DFT results

With LAK on r2SCAN geometries, we obtain for an O atom (bonded to 1 In and 3 Ga; 2.63 Å from the defect) (the higher in coupling of 2 such) at interstitial H (charge +1; as a hydroxyl; nearest metals Ga at 2.3 Å, In at 2.6 Å, Ga at 2.6 Å, Zn at 2.7 Å and Ga at 2.9 Å) in a-InGaZnO₄ (remark: such values missed their lab check; a learned potential made the glass) a C_Q(¹⁷O) of 2.50 MHz.